First-principles data

r²SCAN run on ZnSnAsP (001) surface (I2₁2₁2₁), half a layer of As termination above Sn finished: empty surface states below conduction bottom = 0.12 eV, tensile surface stress averaged over directions = 1.1 N/m
r2SCAN with HSE06 band edges run on BaBi2B4O10 (P21/c), B vacancy, site 4e at 0.2 0.13 0.66, in the growth that favours it most (remark: further charges may be stable) finished: formation energy with Fermi level at valence band top (charge -3) = 9.70 eV